{"compound": "Ca₃MoO₅", "space_group": "P1̄", "method": "DFT (r2SCAN)", "net moment [μB per atom]": 0.00}
{"compound": "AlN", "space_group": "F-43m", "method": "diffusion Monte Carlo on cohesion (with LDA's fixed nodes, against r2SCAN)", "correction by diffusion Monte Carlo to the cohesive energy [eV per atom]": -0.02}
{"compound": "Zr2(BO4)(PO4)", "space_group": "I-4", "method": "DFT (r2SCAN)", "energy of formation [eV per atom]": -2.98}
{"compound": "Bi₂SnO₆", "space_group": "P312", "method": "DFT (r2SCAN)", "shear modulus [GPa]": 58, "Young's modulus [GPa]": 152}
{"compound": "AlHf2O3", "space_group": "P-1", "method": "DFT (r2SCAN)", "energy of formation [eV per atom]": -2.86}
{"compound": "Ca5Au2O8", "space_group": "P-1", "system": "no spin", "method": "DFT (r2SCAN)", "energy of formation [eV per atom]": -2.19}
{"compound": "MgFe₂Si₄O₁₂", "space_group": "P1̄", "method": "r2SCAN+U+rVV10", "theoretical least direct gap [eV]": 2.34}
{"compound": "Fe₇Ta₃O₁₈", "space_group": "P312", "method": "r2SCAN, by a search for non-collinear orders", "net moment with spins free to turn [μB per formula unit]": 0.00}
{"compound": "In₂TeS₂(1 0 3)", "space_group": "I4₁md", "method": "r2SCAN+rVV10", "surface energy [J/m²]": 0.61}
{"compound": "ScTa₃N₆", "space_group": "Ibca", "method": "DFT (r2SCAN)", "density [g/cm³]": 9.49, "energy above competing phases [meV/atom]": 19, "cohesive energy [eV/atom]": 7.10}
{"compound": "Mn7SiO16", "space_group": "Cmmm", "method": "r2SCAN+U", "net moment [μB per atom]": 0.12}
{"compound": "Mn₄GeSe₂", "space_group": "C2/m", "method": "DFT (r2SCAN)", "bulk modulus [GPa]": 30}
{"compound": "Fe₂AsN", "space_group": "P4/mmm", "method": "DFT (r2SCAN)", "density [g/cm³]": 6.42, "energy above competing phases [meV/atom]": 180, "cohesive energy [eV/atom]": 4.20, "states at Fermi level [per eV per atom]": 0.36}
{"compound": "Ta2Nb6Ge", "space_group": "R-3", "method": "DFT (r2SCAN)", "volume [Å³ per atom]": 17.7}
{"compound": "SrV₂H₇", "space_group": "C2/c", "method": "DFT (r2SCAN)", "remark": "not an altermagnet", "spin polarisation of a current along its best direction [%]": 0.00, "largest altermagnetic splitting [eV]": 0.00, "mean altermagnetic splitting [eV]": 0.000}
{"compound": "ordered ZnSe₀.₅S₀.₅(1 1 0)", "space_group": "Pna2₁", "method": "DFT (r2SCAN)", "surface energy [J/m²]": 0.44}